{"compound": "a-InGaZnO4 (low density, 5.24 g/cc)", "system": "Ga atom (bonded to 4 O at 1.81 to 1.85 Å), quenched sample no. 1, free of defects", "method": "r2SCAN with semicore states", "remark": "such values missed their lab check; a learned potential made the glass", "NQCC C_Q for Ga-71 [MHz]": 15.0}